[DD-r2SCAN] hafnium zirconate (HfZrO4) (No. 7), O vacancy defect adjacent to a Zr vacancy defect, on the O site with 1 Hf + 2 Zr neighbours at a mean 2.11 Å, net spin 0 μB at charge -2 and 1 μB at charge -3: (2-/3-) CTL above the VBM = 5.37 eV, (2-/3-) CTL below the CBM = 0.96 eV
[DFT-LDA] bilayer In2S3 in the α-In2Se3 structure with oppositely polarized layers (tetrahedral sides inward, AcBbA BcCaB stacking), at +4% biaxial strain, sites lettered from the bottom, anions in capitals (remark: not checked against measurements): interlayer distance between facing atomic planes = 2.718 Å, ΔV (top vacuum − bottom vacuum) = 69.8 mV, wavenumber of the rigid-layer shear mode = 18.9 cm-1, rigid-layer breathing mode frequency = 27.8 cm-1, atom-averaged electrostatic potential of the upper layer minus that of the lower layer = 67.7 mV
[r2SCAN + a Boltzmann size-effect model] CaNiIn4 (No. 63), (100) top surface, current in that plane and perpendicular to [001], single crystal with fully diffuse surfaces (remark: not checked against measurements; its bulk resistivity comes from a calculation that missed its lab check): film resistivity ρ at t = 5 nm, T = 295 K = 41.6 μΩ-cm, film resistivity ρ at t = 10 nm, T = 295 K = 31.9 μΩ-cm, film resistivity ρ at t = 20 nm, T = 295 K = 26.5 μΩ-cm
[LAK on r2SCAN geometries] amorphous In-Ga-O with In:Ga = 1:5, O atom (bonded to 3 Ga; 3.08 Å from the defect) at an O vacancy holding two H (charge 0; as two H on metals; the missing O was bonded to 3 Ga; nearest metals Ga at 1.9 Å, Ga at 1.9 Å, Ga at 2.1 Å, Ga at 3.1 Å and Ga at 3.6 Å) (remark: such values missed their lab check; a learned potential made the glass): ¹⁷O quadrupole coupling constant (C_Q) = 2.81 MHz
[r2SCAN with HSE06 band edges] Al8SbAs7 (F-43m), Ge on As's site, an ordered alloy, on the 24g site with 4 Al neighbours at a mean 2.47 Å (remark: this method missed its lab check): (0/-) CTL above the VBM = 0.29 eV, (0/-) CTL below the CBM = 1.36 eV
[HSE06 ΔSCF on r2SCAN+rVV10 geometries] bare monoclinic HfO2(-111), I atom (in I3Ti; bonded to Ti, and to 2 Hf of the surface) of reacted TiI4 (split into I3Ti (on Hf and O) and I (on Hf)), coverage 0.76 per nm² (remark: not checked against measurements; other products may be lower): core-level I 3d5/2 binding-energy shift (relative to I bonded to Ti in gaseous titanium tetraiodide) = -1.37 eV
[HSE] 3C-carborundum (No. 216), Co atom occupying a Si lattice site, net spin 4 μB at charge -1 and 3 μB at charge -2 (remark: the spin is unsure; such values missed their lab check): full width at half maximum of the emission band at 0 K for hole capture at charge -2 = 0.36 eV
[rev-vdW-DF2] atomic N on the Si-terminated hexagonal MoSi2(10-11) surface, the most weakly bound atom of an adsorbed layer of 9.8 N atoms/nm² (7 per cell), with the others left on the surface, most stable site (remark: the layer reconstructs the surface, and other reconstructions may be lower): N height above the topmost atoms of the clean surface = -0.52 Å, closest nitrogen–silicon contact distance = 1.78 Å, closest nitrogen–molybdenum contact distance = 2.12 Å, nearest-neighbor N–N distance between this atom and the rest of the layer = 2.52 Å, AIM atomic charge q_N = -1.84 e
[ωB97M-V/SMD//B3LYP-D4] second transition state in the aqueous oxidation of the Si-Si bond of SiF3-Si(SiH3)(GeH3)2 (a cluster model of SiGe) by H2O2, 3 further explicit waters, etchant at 1 mol/L, multistep oxidation; at this point: 2 Si-O bonds form, Si-Si breaks, O-O breaks and H transfer: Si(central)–Si(leaving) Wiberg index = 0.62, partial charge on the central Si from IAO population analysis = 1.78 e, leaving Si atom charge (IAO) = -0.11 e, Wiberg bond index (WBI) for the incipient Si–O bond = 0.06
[r²SCAN] In-Ga-Zn oxide (amorphous, 5:1:3 metal atomic ratio), In atom (bonded to 5 O; 2.93 Å from the defect) at interstitial H (charge +1; as a hydroxyl; nearest metals In at 2.6 Å, In at 2.6 Å, In at 2.7 Å, In at 2.7 Å and In at 2.8 Å) (remark: such values missed their lab check, which had only other elements; a learned potential made the glass): ¹¹⁵In quadrupolar coupling constant C_Q = 283 MHz, asymmetry parameter of the nuclear quadrupole interaction = 0.31
[r²SCAN] In-Ga-Zn oxide (amorphous, 2:3:1 metal atomic ratio), O atom (bonded to 1 In and 3 Ga; to 1 In and 2 Ga without the defect; 2.67 Å from the defect) at an O vacancy with one H 6.0 Å away (charge -1; as H on metal; the missing O was bonded to 1 In and 2 Ga; the metals nearest to the vacant site are In at 2.0 Å, Zn at 2.3 Å, Ga at 2.5 Å, Ga at 3.0 Å and In at 3.1 Å) (remark: not checked against measurements; a learned potential made the glass; it may ionize in a larger cell; metals trap two of the electrons, and in HSE06 such forms are almost never as stable as charge +1; without the cell's charged background, about 0.2 eV higher per unit of positive charge; with the core hole its sign may differ): O 1s BE shift (initial state only) vs. mean O BE of the defect-free film = 0.79 eV, change in the atom's initial-state O 1s binding energy on introducing the defect = 0.84 eV
[HSE06 ΔSCF on r2SCAN geometries] In-Ga-Zn oxide (amorphous, 3:1:1 metal atomic ratio), In atom (with a share of the trapped electrons; neighbours O at 2.13, 2.20 and 2.30 Å; nearest metal In at 2.93 Å; 3.19 Å from the defect) at interstitial H (charge -1; as a hydroxyl; nearest metals Ga at 2.6 Å, Ga at 2.7 Å, In at 2.7 Å, In at 2.8 Å and In at 3.2 Å) (remark: not checked against measurements; a learned potential made the glass; metals trap two of the electrons, and in HSE06 such forms are almost never as stable as charge +1; without the cell's charged background, about 0.2 eV higher per unit of positive charge): In 3d BE shift vs. mean In BE of the defect-free film = -0.13 eV
[r2SCAN+rVV10] hydroxylated bixbyite Y2O3(111), with 3.1 bridging OH per nm², surface Y atom (bonded to 5 O, and to Cl of the adsorbate; 1.2 Å below the adsorbate-free surface's top heavy atom) beside reacted HfCl4 (split into Cl3Hf (on O and Y) and Cl (on Y)), coverage 0.52 per nm² (remark: other products may be lower): shortest Y–O bond length = 2.14 Å, longest Y–O bond = 2.33 Å, bond length between surface Y and adsorbate Cl = 2.90 Å
[LAK on r2SCAN geometries] amorphous In-Ga-Zn oxide (In:Ga:Zn = 10:1:1), O atom (bonded to 4 In; 3.64 Å from the defect) at interstitial H (charge +1; as a hydroxyl; nearest metals In at 2.8 Å, Zn at 2.8 Å, In at 2.9 Å, Ga at 3.4 Å and In at 3.7 Å) (remark: such values missed their lab check; a learned potential made the glass; includes a lasting rearrangement of the glass): ¹⁷O quadrupole coupling constant (C_Q) = -1.43 MHz
[HSE] O vacancy close to the o-HfO2(100)/a-SiO2 heterointerface, 0.6 Å into the amorphous SiO2 from interface 1, at a site bonded to 1 Hf + 1 Si (remark: one site in one model): total spin magnetisation in charge state +1 = 1 μB, shortest Si-Hf distance across the vacancy in charge state +1 = 4.07 Å, largest Hirshfeld atomic magnetic moment, on Si, in charge state +1 = 0.58 μB
[r2SCAN+rVV10] bare silicon (111) surface, 2×2 adatom–rest-atom reconstruction, etch step F2(g) → 2 F (each on 1 Si) (F2 breaking its F-F bond), 1.54 nm² cell (remark: not checked against measurements): ΔE_rxn (separated reactants → product) = -9.60 eV
[rev-vdW-DF2//r2SCAN+rVV10] LaCl3 surface with (10-10) orientation, reaction La(C2H5)* + 2 Cl* → La vacancy + LaCl2(C2H5)(g) at a top La atom (originally bonded to 8 Cl), 1.96 nm² cell (remark: not checked against measurements): etch product desorption energy = 4.27 eV
[r2SCAN-D4/SMD//B3LYP-D4] the aqueous oxidation of the Si-Ge bond of SiH3-GeH3 (a cluster model of SiGe) by H2O2 with NH3, 3 further explicit waters, etchant at 1 mol/L, its parts already together, multistep oxidation (remark: this method missed its lab check; the change with temperature is unreliable; ωB97M-V's barriers for Ge and SiGe are far above those from measured etch rates): log10 of the Eyring rate constant per bond (s⁻¹) at 80 °C and 1 M preassociated etchant = 3.7
[HSE] hexagonal lanthanum(III) oxide (No. 164), C atom occupying an O lattice site, net spin 1 μB at charge +3 and 2 μB at charge +2, in a metastable form at charge +2 (remark: one charge is never the lowest (negative U); a lower electronic state was found; such values missed their lab check): structural relaxation energy of the q = +3 state from the atomic positions of the q = +2 state = 1.15 eV, Huang–Rhys S of the final charge state +3 after a vertical transition at the geometry of charge state +2 = 50, effective phonon energy ħΩ in charge state +3, along the +3/+2 configuration coordinate = 19 meV, structural relaxation energy of the q = +2 state from the atomic positions of the q = +3 state = 1.08 eV, Huang–Rhys S of the final charge state +2 after a vertical transition at the geometry of charge state +3 = 47, effective phonon energy ħΩ in charge state +2, along the +3/+2 configuration coordinate = 18 meV
[optB88-vdW//rev-vdW-DF2] CH2NCH2 adspecies on the Al termination of Ni2Al3(10-11) (remark: the same calculation in rev-vdW-DF2 missed its lab check): formation energy (gas-phase references: CH4, NH3, H2) = 1.13 eV
[PBEsol ΔSCF on r2SCAN+rVV10 geometries] clean TiN(100) surface, Ga atom (in C4H10Ga; bonded to 2 C, and to N and Ti of the surface) of the adsorbed product of the step GaEt3 → GaEt2* + Et*, coverage 0.86 per nm² (remark: its lab check passed, but had no case like this; its calibration, in a metal, may not carry over; the product may have lower forms): Ga 2p3/2 binding energy (referenced to the Fermi level, calibrated to one measured line) = 1116.19 eV
[RPBE//r2SCAN+rVV10] InF3 surface with (01-12) orientation, ligand transfer F* + HCOOH → HCOO* + HF, which hands HCOO to a top In atom (originally bonded to 6 F), 1.17 nm² cell (remark: not checked against measurements): pre-reaction adsorption energy, negative for a bound state = -0.58 eV, E(adsorbed products) − E(separated reactants) = 0.38 eV, overall reaction energy for the lowest-energy surface structure found, separated reactants to separated products = -0.30 eV
[HSE06 on r2SCAN geometries] amorphous Ga-Zn-O with Ga:Zn = 5:1, Ga atom (neighbours O at 1.81, 1.84, 1.86 and 1.86 Å; nearest metal Ga at 2.99 Å; 4.68 Å from the defect) at an O vacancy holding one H (charge 0; as H on metal; the missing O was bonded to 3 Ga; nearest metals Ga at 2.0 Å, Ga at 2.0 Å, Ga at 2.1 Å, Ga at 3.2 Å and Ga at 3.4 Å) (remark: a learned potential made the glass; it may ionize in a larger cell; this form is never the stable one in HSE06): Ns↑ − Ns↓ in the atom's PAW sphere = 0.009 electrons, p-electron spin moment of the atom within its PAW sphere = 0.004 electrons, spin-up minus spin-down d occupation in the atom's PAW sphere = 0.001 electrons
[PBE0-D3(BJ)/SMD//B3LYP-D4] Si-N bond-breaking reaction in wet etching of silicon nitride by aqueous H3PO4 plus H3O⁺ (cluster model Si(NH2)F2-NHSiH3), 3 further explicit waters, etchant at 1 mol/L, its parts already together, associative path (remark: this method missed its lab check; the vibrations don't confirm a saddle): activation free energy from the separated reactants to the first transition state (Si–O bond formation) at 25 °C = 20.3 kJ/mol
[ωB97M-V without VV10//ωB97X-D3(BJ)] gaseous Y(NMe2)3, name: tris(dimethylamido)yttrium (remark: not checked against measurements): isotropic static electronic polarizability = 22.4 Å3
[ωB97X-D3(BJ)] gaseous MoCl5(OSiMe3), name: pentachloro(trimethylsiloxo)molybdenum: ZPE correction = 3.354 eV
[r2SCAN+rVV10] As_2O≡Ga• centre near the interface of Al2O3 on cation-terminated In0.5Ga0.5As(001), 0.5 Å into the In0.5Ga0.5As from interface 1, the upper cation-terminated (001) face of In0.5Ga0.5As against Al2O3, total charge 0, reaction: among the atoms of Ga-H + HCl, a step that breaks Cl-H and forms In-Cl, Al-O and H-H (remark: one path at one site in one model; the H2 is bound to the site; the start is hardly a minimum; not checked against measurements): initial-state energy relative to the isolated neutral passivated site and gas-phase HCl = -0.36 eV
[PBEsol ΔSCF on r2SCAN+rVV10 geometries] bare W(110), C atom (bonded to 3 H and C; one of 2 alike) of intact adsorbed AlMe2(OiPr), coverage 0.88 per nm² (remark: its lab check passed, but had no case like this; at best metastable, as a reacted form is lower): C 1s binding energy (referenced to the Fermi level, calibrated to one measured line) = 284.75 eV
[HSE] Si dangling bond back-bonded to two Si and one O near the Al2O3/Si(001) interface, 0.6 Å into the Si from interface 2, the lower (001) face of Si against Al2O3, total charge 0, reaction: Si• + HF → Si-F + H (remark: one path at one site in one model; an end point may not be fully relaxed; not checked against measurements): ΔE_rxn (separated reactants → separated products) = -0.11 eV
[rev-vdW-DF2] Rh in place of one Ni atom 5.2 Å below the ferromagnetic Ni(100) surface: Rh height above the topmost atoms of the clean surface = -5.17 Å, distance of Rh from the ideal lattice position = 0.03 Å, closest rhodium–nickel contact distance = 2.49 Å, AIM atomic charge q_Rh = -0.24 e, Δm_tot of the slab = 0.3 μB, maximum host-atom displacement Δr_max = 0.07 Å
[r2SCAN+rVV10] TiO2-terminated tetragonal SrTiO3(001), initially bare, with 7.4 O per nm² each replaced by 2 Cl, removal of one surface atom as SrCl2(g), 1.21 nm² cell (remark: not checked against measurements; a rebuilt layer, which a real surface needn't reach; an upper bound): E_rem, lowest value among the sites found, any ligands sourced from the surface = 3.46 eV
[binary-encounter-Bethe (BEB) theory on G0W0 levels//ωB97X-D3(BJ)] gaseous GeCpMe3, name: (cyclopentadienyl)trimethylgermane (remark: not checked against measurements): electron-impact TICS at 70 eV = 26.0 Å², electron-impact TICS at 100 eV = 24.9 Å², electron-impact TICS at 200 eV = 19.3 Å², electron-impact TICS at 500 eV = 11.1 Å², electron-impact TICS at 1000 eV = 6.65 Å²